Computed values

monoclinic Cu4Au2Pt3 (space group C2/m, monoclinic), (100) slab, 4.0 Å thick by BEEF-vdW (remark: doubtful: it includes the strain energy of another functional's geometry) => surface energy 1.43 J/m2
trigonal ZnRh2Y3Mg3 (space group P31m, trigonal), hafnium dopant on an yttrium site (Hf_Y), on 1 of 9 sublattice sites by PET-OMat-S (machine-learned potential) => substitution energy 0.52 eV
hexagonal AuTi4AsN2 (space group P-6m2, hexagonal), (11-20) slab, 7.7 Å thick by DFT (r2SCAN) => work function 3.71 eV
trigonal Pt8LaCa3 (space group P3m1, trigonal), neutral platinum vacancy (V_Pt) (site 1 of 4), 36-atom host supercell by DFT (PBEsol) => density of states within about 0.4 eV of the Fermi level 0.568 states/eV per atom
tetragonal La8Ge5Sb (space group I-4, tetragonal), neutral antimony on the germanium site (Sb_Ge) (site 2 of 2), 28-atom host supercell by r²SCAN+SOC => density of states within about 0.4 eV of the Fermi level 0.649 states/eV per atom
hexagonal NiPd4Co3 (space group P-6m2, hexagonal) by DFT-LDA => density of states within about 0.4 eV of the Fermi level 1.992 states/eV per atom, spin polarisation near the Fermi level -12.98 %, largest spin moment on one atom 2.026 μB
monoclinic ordered ZnS0.2Se0.4Te0.4 (space group Cm, monoclinic), neutral native tellurium interstitial (Te_i), 30-atom simulation cell, with respect to the elemental phases by SevenNet-0 (machine-learned potential) => formation energy 1.89 eV
tetragonal Sn2ZnLu (space group P4/nmm, tetragonal), (100) slab, 4.3 Å thick by r²SCAN+SOC => surface energy 0.75 J/m2
hexagonal ZnCr2C (space group P6_3/mmc, hexagonal), neutral carbon vacancy (V_C), 32-atom host supercell by DFT (r2SCAN) (remark: doubtful) => mean outward shift of the defect site's first shell of neighbours -0.160 Å, largest shift of a host atom 0.160 Å
tetragonal In6Co4Ca (space group I-42m, tetragonal) by DFT (PBEsol) => formation energy -0.08 eV/atom
orthorhombic Zr4PN2 (space group Cmcm, orthorhombic), neutral boron interstitial (B_i), 28-atom host supercell by r²SCAN+rVV10 => density of states within about 0.4 eV of the Fermi level 0.406 states/eV per atom
BaAg2SiSe2Te2 (space group Fmm2), (110) surface, 7.3 Å film by DFT (PBEsol) => electron affinity 3.57 eV
LaY2Ni9 (space group R-3m) by MACE-MPA-0 (machine-learned potential) => formation energy -0.37 eV/atom
tetragonal GaPd14Cr (space group P4/mmm, tetragonal), neutral palladium vacancy (V_Pd) (site 1 of 5), 32-atom host supercell by HSE12 (remark: doubtful) => net spin moment of the cell 0.908 μB
tetragonal Hg2Nb3 (space group I4/mmm, tetragonal) by PET-MAD-S 1.6 (machine-learned potential) => shear modulus (Hill average) 31.72 GPa, Young's modulus (Hill average) 87.45 GPa, Poisson's ratio (Hill average) 0.379, longitudinal speed of sound in a polycrystal 3.708 km/s, transverse speed of sound in a polycrystal 1.640 km/s, elastic Debye temperature 206.0 K
tetragonal InNbTi2 (space group P4/mmm, tetragonal), (110) slab, 4.7 Å thick by MS1 => computed band gap 0.00 eV